Calculated properties

Within DFT-LDA, orthorhombic Rb$_{2}$Ag$_{2}$TiSe$_{4}$ (#21) is found to have a theoretical band gap of 1.35 eV.
Within vdW-DF2, B2 TiRu (+2.25% [001]/[110] shear strain) is found to have a density of states within about 0.2 eV of the Fermi level of 0.300 states/eV per atom, a mean Fermi velocity of 6.430 10⁵ m/s, an energy relative to the unstrained cell of 1.715 meV/atom and a shear stress of 1.591 GPa.
BaSrPd2Ga2 (P-3m1) was studied in HSE06 hybrid DFT, where its volume equals 26.3 Å³ per atom.
Within r2SCAN meta-GGA, trigonal dimolybdenum carbide (#164) is found to have a density of states within about 0.2 eV of the Fermi level of 0.479 states/eV per atom and a mean Fermi velocity of 6.343 10⁵ m/s.
orthorhombic rubidium hydrogen sulfide (#63) (at a pressure of 6 GPa) was studied in PET-OMat-S+D3(BJ) (machine-learned potential), where its volume equals 18.8 Å³ per atom.
Within DFT (PBEsol), tetragonal LaMg$_{6}$Al$_{2}$ (#123) is found to have a lowest optical phonon at the zone centre (negative if imaginary) of 93.79 cm⁻¹.
CsSrH2F (P4/mmm) (+3% biaxial strain in the (001) plane) was studied in r2SCAN meta-GGA, where its lowest optical phonon at the zone centre (negative if imaginary) equals 24.90 cm⁻¹, its mean electronic relative permittivity equals 2.690, its long-wavelength refractive index (mean over directions) equals 1.640 and its birefringence (extraordinary less ordinary index) equals -0.020.
Within r2SCAN meta-GGA, orthorhombic WPt (#51) (at the lattice parameters of VPt) is found to have a mean Fermi velocity of 4.477 10⁵ m/s.
cubic V$_{3}$Ru (#223) was studied in PET-OMAD-S (machine-learned potential), where its volume equals 13.1 Å³ per atom.
Within HISS, trigonal Pb$_{5}$SnS$_{5}$Te (#156) is found to have a volume of 28.9 Å³ per atom.
Within LDA+SOC, Fr2HfF6 (P-3m1) (remark: doubtful: it includes the strain energy of another functional's geometry) is found to have a formation energy of -3.62 eV per atom.
orthorhombic GaAl$_{5}$As$_{6}$ (#21) was studied in r2SCAN meta-GGA (remark: without LO-TO splitting), where its highest zone-center phonon equals 394 cm⁻¹.